DFT results

SrPtGa3 (I4mm) was studied in rev-vdW-DF2, where its N(E) within ~0.4 eV of EF equals 0.428 states/eV per atom.
A (10-11) slab of La2Pd6Sn (P-3m1) (15.4 Å thin film) was studied in HSE, where its N(E) within ~0.2 eV of EF equals 0.441 states/eV per atom.
The (10-10) surface of YPd2ZnGa2 (P-3m1) (11.0 Å film) was studied in r²SCAN, where its N(E) within ~0.2 eV of EF equals 0.512 states/eV per atom.
Within r²SCAN, substitutional lanthanum on the barium site (LaBa) in barium silicide (R-3m) (substituted fraction x = 1/8) is found to have a ΔE_sub of -0.46 eV.
Within GGA-PBEsol, LiSc2NbN4 (Fmm2) (remark: doubtful) is found to have a harmonic average of the effective mass of holes over crystal directions of 0.888 m₀.
Within MACE-MPA-0 (machine-learned potential), NbWMo4 (Cmm2) (remark: without LO-TO splitting) is found to have a maximum zone-center phonon frequency (no LO-TO splitting) of 236 cm^-1.
Pb substituting for Ir in LaIrSiN (P4/nmm) (1 in 8) was studied in r²SCAN, where its ΔE_sub equals 5.09 eV.
Within r²SCAN, TiPtAuCu (I-4m2) is found to have a volume per atom of 14.8 Å3/atom.
Within HSE06+D3(BJ), La substituting for Ti in 1T-TiS2 (P-3m1) (1 in 9) is found to have a ΔE_sub of 0.82 eV.
A (1 0 0) slab of La5NS4 (I4/mmm) (8.1 Å thin film) was studied in WC (remark: doubtful), where its N(E) within ~0.2 eV of EF equals 0.468 states/eV per atom.
A (1 0 0) slab of SrPtZn (P4/nmm) (10.8 Å thin film) was studied in r²SCAN, where its E_vac − EF equals 3.00 eV.
Neutral interstitial gallium (Ga_{i}) in InGa7Se4S4 (Pm) (32-atom cell, μi = μi(pure element)) was studied in PET-OMat-S (machine-learned potential) (remark: doubtful: it includes the strain energy of another functional's geometry), where its formation energy E_f equals 1.25 eV.